formula; space group; system; theory; remark; result
PdNi; R-3m, No. 166; (11-20) facet, thickness t = 6.7 Å; MEAM (force field); -; surface formation energy 1.65 J/m2
rock-salt CaTe; Fm-3m; neutral Ca vacancy, 32-atom cell, Te-rich; MACE-MPA-0 (machine-learned potential); -; formation energy E_f 0.63 eV
GeBiSbTe4; R3m, No. 160; freestanding sheet, number of layers: 1; r2SCAN+rVV10; doubtful; VBM depth below vacuum 5.35 eV
ordered HgS0.5Se0.5; Pmc2_1, No. 26; (110) facet, thickness t = 3.7 Å; DFT (PBEsol); -; conduction band minimum below the vacuum level 4.46 eV
Au3CuSn4; C2/m, No. 12; (100) facet, thickness t = 16.1 Å; DFT (PBEsol); -; E_vac − E_F 4.60 eV
ordered InP0.8As0.2; I-4m2, No. 119; -; MACE-MPA-0 (machine-learned potential); -; minimum optical phonon frequency ω_min at the Γ point (imaginary modes negative) 50.18 cm⁻¹
NbSiC2; P3m1, No. 156; neutral carbon on the silicon site, 36 atoms/cell; DFT (PBEsol); -; density of states within about 0.4 eV of the Fermi energy 0.424 states/eV per atom
ordered In0.5Al0.5N; R-3m, No. 166; (11-20) facet, thickness t = 7.7 Å; PET-OMAD-S (machine-learned potential); -; surface formation energy 2.02 J/m2